DFT results

Compound & Symmetry & Theory & Theoretical E_gap [eV] \\
\hline
orthorhombic BaYAgTe3 & Cmcm & hybrid DFT (HSE06) & 1.2 \\